{"formula": "gas-phase ion-pair dissociation e⁻ + ZrI2 → ZrI⁺ + I⁻ + e⁻", "xc": "r2SCAN-D4//ωB97X-D3(BJ)", "remark": "not checked against measurements", "thermochemical threshold energy at 0 K [eV]": 7.35}
{"formula": "(0001) surface of β-Si3N4 with 6.0 OH and 6.0 NH groups per square nanometre", "case": "tetraisopropoxohafnium adsorbed, 1.50 nm² supercell, gas pressure 10 Pa", "xc": "transition-state theory on rev-vdW-DF2//r2SCAN+rVV10", "remark": "not checked against measurements; the slab has a lower form", "log10 of the equilibrium fractional coverage by the intact molecule, ignoring reactions (250 °C)": -4.8}
{"formula": "bare (001) surface of C54-TiSi2", "case": "Cl atom (bonded to Si; one of 2 alike) of intact adsorbed SiCl4, coverage 0.64 × 10¹⁴ cm⁻²", "xc": "r2SCAN on r2SCAN+rVV10 geometries", "remark": "the thin slab distorts; the surface is metastable, as it has a lower form; at best metastable, as a reacted form is lower", "Bader charge of Cl (ground state) [e]": -0.72, "range of the initial-state Cl 2p3/2 shifts over the like atoms (highest less lowest) [eV]": 0.08}
{"formula": "SiO2-covered 4H-SiC(1-100)", "case": "Si atom (bonded to 4 C at 1.79 to 1.94 Å; 1.8 Å from the defect's centre; 1.1 Å into the 4H-SiC from the interface) at a C dangling bond (backed by three Si) (charge -1; 1.2 Å into the 4H-SiC from the interface) in a stack", "xc": "r2SCAN ΔSCF on HSE06 geometries", "remark": "atoms' shifts narrowly missed their lab check; one small model of the interface; the frozen core made Si's shifts 12% too large in test molecules", "core-level Si 2p binding-energy shift (relative to the same atom without the defect) [eV]": -0.99}
{"formula": "a regular Al-O bond near the interface of Al2O3 on GaN(0001)", "case": "1.6 Å into the amorphous Al2O3 from interface 1, the Ga face, (0001), of GaN against Al2O3, total charge 0, reaction: among the atoms of Al-O + H2, a step that breaks Ga-O, O-Al and H-H and forms Ga-H and O-H", "xc": "HSE06 + transition-state theory with a kT/h prefactor", "remark": "one path at one site in one model; a more direct path may be much lower; not checked against measurements", "log10 of the zero-point-corrected forward rate per second (at 125 °C)": 3.0, "log10 of the zero-point-corrected forward rate per second (at 400 °C)": 7.3, "log10 of the zero-point-corrected reverse rate per second (at 125 °C)": 8.3, "log10 of the zero-point-corrected reverse rate per second (at 400 °C)": 10.4}
{"formula": "p(2×2) asymmetric-dimer reconstruction of clean Si(100)", "case": "C atom (bonded to N and 2 C; one of 2 alike) of intact adsorbed benzotriazole, coverage 0.85 × 10¹⁴ cm⁻²", "xc": "r2SCAN ΔSCF on r2SCAN+rVV10 geometries", "remark": "not checked against measurements; less sure, as electrons probably drifted into a level that the hole pulls down", "core-level C 1s binding-energy shift (relative to C bonded to N and 2 C in gaseous benzotriazole, 1.38, 1.40 and 1.41 Å from its heavy neighbours) [eV]": -0.17, "final-state (screening) part of the C 1s shift (relative to C bonded to N and 2 C in gaseous benzotriazole, 1.38, 1.40 and 1.41 Å from its heavy neighbours) [eV]": -2.29}
{"formula": "interstitial C at the Σ5 (210)[001] symmetric tilt grain boundary in CsCl-type RuAl", "case": "one solute atom per 1.19 nm²", "xc": "GGA-PBEsol", "remark": "not checked against measurements", "Rice-Wang change in the work of separation per solute atom (negative if embrittling) (solute left where the cleavage finds it) [eV]": -0.59}
{"formula": "amorphous In-Ga-Zn oxide (In:Ga:Zn = 2:1:1)", "case": "O atom (bonded to 1 In, 1 Ga and 1 Zn; 3.75 Å from the defect) at an O vacancy (charge +2; the missing O was bonded to 2 In, 1 Ga and 1 Zn; nearest metals In at 2.1 Å, Zn at 2.4 Å, Ga at 2.4 Å, In at 2.7 Å and In at 3.5 Å)", "xc": "r²SCAN", "remark": "such values missed their lab check; a learned potential made the glass; the structure isn't a minimum in HSE06", "quadrupole coupling C_Q of ¹⁷O [MHz]": 4.92, "field-gradient asymmetry η": 0.22}